First-principles data

Crystal & Symmetry & Theory & Remark & Mixing enthalpy with respect to Fm-3m Cs$_2$NaUCl$_6$ and Fm-3m K$_2$NaUCl$_6$ [meV per atom] \\
\hline
cubic CsKNaUCl$_6$ & #216 & DFT-HSE06 & doubtful: it includes the strain energy of another functional's geometry & 0.910 \\